Simulation summary

Task: estimate the r2SCAN and r2SCAN+rVV10 result for Bi$_2$Ca$_2$Ba$_2$S in I4/mmm.
Answer: static permittivity 24

Task: estimate the r2SCAN and r2SCAN+rVV10 result for antimony selenoiodide in Pnma.
Answer: static permittivity 62